Calculated properties

ordered Ga0.75Al0.25P (I-42m, #121) / hybrid DFT (HSE06) / calculated minimum direct band gap 2.30 eV / calculated electronic band gap Eg with SOC included 2.25 eV
Cu3AsTe4 (I-42m) / DFT (r2SCAN) / formation energy from the elements -0.06 eV per atom